amorphous indium gallium oxide with an atomic In:Ga ratio of 1:2, In atom (neighbours O at 2.11, 2.15, 2.15 and 2.24 Å; nearest metal Ga at 3.08 Å; 2.11 Å from the defect) with the most spin in its sphere at an O vacancy (charge +1; the missing O was bonded to 1 In and 3 Ga; nearest metals Ga at 2.1 Å, In at 2.1 Å, Ga at 2.2 Å, Ga at 2.4 Å and Ga at 3.2 Å) by LAK on r²SCAN geometries (remark: not checked against measurements; a learned potential made the glass; it may ionize in a larger cell; the isotropic part lacks core polarization; this form is never the stable one in HSE06) => isotropic hyperfine constant A_iso of ¹¹⁵In 4230 MHz, A_min(¹¹⁵In) (hyperfine principal value of smallest magnitude) 4152 MHz, ¹¹⁵In hyperfine interaction along the principal axis of second-strongest coupling 4155 MHz, principal hyperfine parameter Aii of ¹¹⁵In (largest in magnitude) 4384 MHz